Calculated properties

[r²SCAN+rVV10] N2O adsorbate on a free graphene layer, coverage 0.77 per nm², intact: shortest nonbonded N···C distance between adsorbate N and surface C = 3.23 Å, largest N-O bond length change upon adsorption = 0.001 Å, largest adsorption-induced change in N-N bond length = 0.000 Å